Calculated properties

At the PBEsol on r²SCAN geometries level, Sb on N's site in WN (space group Pm-3m) (rich limits set by the pure elements or spontaneous vacancies, ignoring other compounds) (remark: not checked against measurements) shows a solution energy (W-rich, Sb from bulk Sb) of 6.19 eV and a solution energy (N-rich, Sb from bulk Sb) of 7.28 eV. According to PBEsol on r²SCAN geometries, a titanium substitutional (Ti_Al) in Al (aluminum) (space group Fm-3m, No. 225) (remark: not checked against measurements) has a solution energy (against bulk Ti) of -1.03 eV. According to r²SCAN on r²SCAN+rVV10 geometries, one Ar atom in non-crystalline MgSiO₃ (lowest-energy site in one cell, centered 2.27 Å from the nearest atom of the pristine glass, shortest contact Ar–O 2.66 Å) (remark: not checked against measurements; a learned potential made the glass) has a solution energy (from the free gas, negative if bound) of 0.97 eV. According to PBEsol on r²SCAN geometries, an Rh atom dissolved interstitially in amorphous TiSi₂O₆ (q = +2 e, Fermi level in mid-gap, arithmetic mean over the global-minimum sites of the cells) (remark: not checked against measurements; a learned potential made the glass) has a solution energy (against bulk Rh) of 2.91 eV and a solution energy (against a free Rh atom) of -3.76 eV.